α-cobalt sulfate by r²SCAN+U → Néel temperature 18 K, mean-field ordering temperature 24 K, asymptotic Curie temperature -31 K, magnon bandwidth 6.2 meV, maximum magnon velocity v_max 2.9 km s⁻¹, slowest spin-wave velocity vsw 0.39 km s⁻¹; vs experimental value: Néel temperature = 15.5 K (α, CrVO4 type), Curie-Weiss temperature = -47 K (α)
Ba3Er2Cu2PtO10 (C2/m) by r²SCAN+U → total mag. moment w/o 4f contribution 0.00 μB per formula unit
CdCuCsS2 (Cmme, #67) by r²SCAN + spin-orbit coupling → r2SCAN+SOC band gap 2.46 eV
VPd2Se4 (C2/m, #12) by r2SCAN meta-GGA → mean atomic spin moment of vanadium including its induced spin density 1.7 Bohr magnetons
RuCu2Sr3O9 (P-3m1, #164) by r²SCAN+U → largest sphere-integrated spin magnetic moment 1.05 Bohr magnetons
YTl9Te6 (I4/m, #87) by r²SCAN+rVV10 → average partial charge on thallium by Bader partitioning 0.39 e, average partial charge on yttrium by Bader partitioning 1.85 e, average partial charge on tellurium by Bader partitioning -0.90 e
Sn2Nb3Hf3 (R32, #155) by r2SCAN meta-GGA → Hf–Nb nearest-neighbor distance 2.72 Å, Hf–Sn nearest-neighbor distance 3.01 Å
Sn2MnDy (Pbam, #55) by r2SCAN meta-GGA → formation energy per atom -0.5 eV per atom
TaLaBa2O6 (C2/m, #12) by r2SCAN meta-GGA → energy separation ΔE to the next valence band 0.04 eV
Al4Mg2Si5O18 (P1, #1) by r2SCAN meta-GGA → electron density-of-states effective mass 0.51 m_0, 300 K effective density of conduction-band states NC 9.1e+18 cm^-3, energy separation to the next conduction band 1.69 eV, hole effective mass 5.6 m_0, m*_DOS,h 6.5 m_0, effective density of states in the valence band at 300 K 4.1e+20 cm^-3
Sc2TlKS4 (P-6m2, #187) by r2SCAN meta-GGA → formation energy per atom -1.8 eV per atom
PdSrBaO3 (Imm2, #44) by r2SCAN meta-GGA → elastic constant C44 55.5 GPa, elastic constant C55 35.6 GPa, elastic constant C66 41.1 GPa
CaCuO5As (P2_12_12_1, #19) by r2SCAN meta-GGA → ratio of bulk to shear moduli (K/G) 1.57, vl 5.21 km s⁻¹, transverse elastic wave velocity vt 3.06 km s⁻¹, average sound velocity 3.39 km s⁻¹, ΘD 435 K, minimum lattice thermal conductivity 1.2 W/m-K
PuScI4 (P2/m, #10) by r²SCAN+rVV10 → magnetic moment 0.0 μB per atom
kagome Fe3Sn2 (R-3m) by r2SCAN meta-GGA → average Bader volume per Fe atom 12.7 Å³, average Bader volume per Sn atom 21.9 Å³
Ti2MnSbO8 (Cmmm, #65) by r²SCAN+U → Ti–O nearest-neighbor distance 1.88 Å, Mn–O nearest-neighbor distance 1.95 Å, Sb–O nearest-neighbor distance 1.97 Å